1. orthorhombic VSbO₅ (Amm2), shear strain of +2.25% between the [001] and [010] directions: DFT (LDA) E_strained − E_unstrained 0.174 meV/atom, shearing stress 0.435 GPa
2. monoclinic PdPtTe₄ (P2₁/c), under uniaxial strain of +2.4% in the [001] direction: PET-OMAD-S (machine-learned potential) E_strained − E_unstrained 2.138 meV/atom, σ (uniaxial, tension positive) 1.209 GPa
3. K2ClBr (R-3m), +1.6% biaxial strain in the (0001) plane: MACE-MPA-0 (machine-learned potential) E_strained − E_unstrained 1.516 meV/atom, mean in-plane stress σ∥ (positive = tensile) 0.431 GPa
4. tetragonal NbScSr₂O₆ (I4/m), under uniaxial strain of +3% in the [100] direction: MACE-MPA-0+D3(BJ) (machine-learned potential) E_strained − E_unstrained 7.141 meV/atom, σ (uniaxial, tension positive) 5.722 GPa